Calculations on EuNi4Sb2 in P42/mnm, #136 with HSE06 yield a D(E) averaged from about 0.4 eV below to about 0.4 eV above EF of 0.453 states/eV per atom, an electron spin polarization in an energy window around EF of -21.14 % and a largest local magnetic moment (spin contribution) of 6.934 μ_B.
With r²SCAN+rVV10, we obtain for ordered Hf0.5Zr0.5Se2 in P2/m, #10 a volume of 25 Å³/atom.